Calculated properties

formula & symmetry & case & functional & remark & result \\
\hline
Cd2HfO4 & C2/m & +2.25% biaxial strain in the (001) plane & HSE06 & doubtful: two programs disagree under PBEsol & maximum first-shell bond length around oxygen 2.245 Å \\
AgCuAl₂Se₄ & I4̄2m & - & PBEsol & without LO-TO splitting & highest-frequency Γ mode without LO–TO splitting 377 cm⁻¹ \\
Sr4AsP11 & P1 & - & PBEsol+D3(BJ) & doubtful: it relaxed to a cell whose proportions differ from the given one's by over 8% & E_f -0.64 eV/atom \\
RhCu₂ & C2/m & - & MS1 & - & E_f 0.10 eV/atom \\
Si₄C₃Ge & I4̄2m & - & HSE06 & - & theoretical direct band gap 0.810 eV \\
BaAgZnGa₂ & I4̄m2 & - & PBEsol & - & mean density of states in a window of roughly ±0.2 eV centred on EF 0.561 states/eV per atom; ħω_p (directional average) 4.836 eV; bare in-plane plasma frequency ωp,ab 4.550 eV; Drude plasma energy ħω_p along the c axis 5.362 eV; ρ × λ (directional average) 14.25 10⁻¹⁶ Ω m²; basal-plane ρλ 14.48 10⁻¹⁶ Ω m² \\
Hg₆S₂Se₃Te & P3m1 & - & PBEsol & - & elastic stiffness c44 11.68 GPa; Voigt-Reuss-Hill Poisson ratio ν_VRH 0.376; speed of sound (longitudinal, polycrystalline) 2.962 km s⁻¹; speed of sound (shear waves, polycrystal) 1.321 km s⁻¹; Debye temperature from elastic wave velocities 145.2 K \\
Co2GaAl & Fm-3m & - & SOGGA & - & mean density of states in a window of roughly ±0.2 eV centred on EF 0.577 states/eV per atom; average Fermi velocity 2.843 10⁵ m/s \\